With r2SCAN meta-GGA, we obtain for La3Zn2N3 (space group I4/mmm) a volume of 18 Å³/atom.
With r²SCAN+rVV10, we obtain for AcTe3 (space group Cmcm) (wavelength: 633, thickness: 10) a yellowness b* of 35, a chroma C* of 35, a share of sunlight that a flat surface absorbs of 42 %, a transmittance of daylight through a film 10 nm thick of 80 %, a width of the hyperbolic range of photon energy of 2.09 eV and a contrast of the reflectance between polarisations at 633 nm of 62 points.
Calculations on PSe (space group P21/c) with r²SCAN+rVV10 yield a bulk modulus of 14 GPa.
With r²SCAN+D4, we obtain for the (201) face of SbOF (space group P2_12_12_1) a surface energy of 0.2 J/m2.